Calculated properties

[r²SCAN] Y3Pd4As4 in Immm: near-Fermi-level density of states (DOS, window half-width ≈ 0.4 eV) = 0.351 states/eV per atom